Calculated properties

formula	symmetry	system	theory	result
MgCu₂SnSe₃Te	Cm	-	SevenNet-l3i5 (machine-learned potential)	bulk modulus K 53 GPa
H₄PbNCl₃	R3	+2.25% shear strain between [1-100] and [0001]	r²SCAN	calculated smallest direct gap 3.363 eV